- LiCsSe (P4/nmm): r2SCAN+rVV10 density ρ 4.28 g/cc, crystal binding energy relative to isolated atoms 3.11 eV per atom
- Nb$_2$Hf$_6$Ba$_7$O$_{24}$ (R$\bar{3}$m): DFT-HSE06 density ρ 7.66 g/cc, decomposition energy (negative if stable) 10 meV atom⁻¹
- ScSbO4 (P2/c): r2SCAN+rVV10 density ρ 5.52 g/cc, crystal binding energy relative to isolated atoms 5.69 eV per atom
- PdMn$_4$ (I4/m): DFT-r2SCAN density ρ 7.38 g/cc, decomposition energy (negative if stable) 5 meV atom⁻¹, crystal binding energy relative to isolated atoms 3.62 eV per atom, total density of states (TDOS) at E$_F$ 0.45 per eV per atom
- BaIrGe3 (P4/nmm): DFT-r2SCAN density ρ 8.46 g/cc, decomposition energy (negative if stable) 108 meV atom⁻¹, crystal binding energy relative to isolated atoms 4.61 eV per atom, total density of states (TDOS) at E$_F$ 0.40 per eV per atom
- Zn2SnS4 (I-4): DFT-r2SCAN density ρ 4.00 g/cc, decomposition energy (negative if stable) 45 meV atom⁻¹, crystal binding energy relative to isolated atoms 3.30 eV per atom
- Cu$_5$SeS$_3$ (R3m): DFT-r2SCAN density ρ 5.37 g/cc, decomposition energy (negative if stable) 5 meV atom⁻¹, crystal binding energy relative to isolated atoms 3.68 eV per atom, total density of states (TDOS) at E$_F$ 0.59 per eV per atom
- C-type Y$_2$O$_3$: r2SCAN+U density ρ 5.02 g/cc [experiment: density = 5.03 g/cm³ (cubic, X-ray density)]
- AlAc$_3$O$_6$ (P2$_1$/c): DFT-r2SCAN density ρ 8.74 g/cc, decomposition energy (negative if stable) 210 meV atom⁻¹, crystal binding energy relative to isolated atoms 6.51 eV per atom
- Zn19S18 (P3m1): DFT-r2SCAN density ρ 4.11 g/cc, decomposition energy (negative if stable) 28 meV atom⁻¹, crystal binding energy relative to isolated atoms 3.12 eV per atom
- Ti$_3$LiCN$_3$ (Pmmm): DFT-r2SCAN density ρ 4.49 g/cc, crystal binding energy relative to isolated atoms 6.12 eV per atom, total density of states (TDOS) at E$_F$ 0.073 per eV per atom
- Zn$_{16}$Ge$_{15}$BiSb$_{31}$Se (P1): HSEsol density ρ 5.77 g/cc